First-principles data

compound, case, theory, remark, "closest N···Hf contact, N of the molecule to Hf of the surface [Å]", maximum relative elongation of the molecule's Si–N bonds on adsorption [%], q_Bader of the adsorbed molecule [e]
a-HfO2 (F coverage: 6.7 nm⁻²), "(dimethylamino)trimethylsilane adsorbed, 1.19 nm² periodic slab model", r2SCAN+rVV10, one patch of a glass that a learned potential made; the slab has a lower form, 2.53, 5, 0.07